Computed values

With r2SCAN meta-GGA, we obtain for the (310) surface of CrSbO4 [I41md] (remark: may be polar) a surface energy of 1.7 J/m2.
Calculations on Cs3(O2)2 [Fdd2, orthorhombic] with r2SCAN+rVV10 yield an atomic volume of 24 Å³/atom.
Calculations on potassium tin telluride (KSn4Te5) [C2/m, monoclinic] with r2SCAN+rVV10 yield a bulk elastic modulus of 38 GPa.
Calculations on Sr3GeBr2 [C2/m] (temperature: 600, bands: hse06, carriers: holes, doping: 19) with strained cells' stresses (r2SCAN) yield a longitudinal elastic constant cl (input to AMSET) of 43 GPa.
With r2SCAN+rVV10, we obtain for ordered AlSb0.75As0.25 [I-42m, tetragonal] a net magnetization of 0.0 μB per atom.
With DFT (PBEsol), we obtain for Y3NiGe2 [Pnma] a net magnetization of 0.0 μB per atom.
Calculations on TiNb4Mo3 intermetallic [Pmmm, orthorhombic] with anisotropic Eliashberg theory in r2SCAN yield an anisotropic Eliashberg Tc with the r2SCAN functional (incl. SOC correction, if any) of 5.1 K.
With r2SCAN meta-GGA, we obtain for zirconium tin oxide (Zr3SnO8) [P1, triclinic] a mass per unit volume of 6.07 g/cm3, a decomposition energy (negative if stable) of 33 meV atom⁻¹ and an E_coh per atom of 6.83 eV/atom.
Calculations on V2CAs MAX phase with r2SCAN meta-GGA yield an atomic volume of 12 Å³/atom.
Calculations on La3Ta2N6 [I4/mmm] with r2SCAN meta-GGA yield an electrical resistivity due to phonon scattering at 300 K in the direction of highest conductivity, calculated with r²SCAN of 34.20 μΩ-cm.
Calculations on Mg2Ga2Te2S3 [P-3m1, trigonal] (wavelength: 1310) with HSE06 hybrid DFT yield a n(1310 nm, HSE06) of 2.54 and a Δn at 1310 nm (HSE06 bands) of 0.059.
With r2SCAN+rVV10, we obtain for InSbTe3 [R3m, rhombohedral] a bulk elastic modulus of 30 GPa.